formula  case  method  center-to-center interlayer distance [angstrom]
VPO3  two-dimensional structure, parallel-stacked bilayer with O directly above non-interfacial O  PBE+D3(BJ)  5.726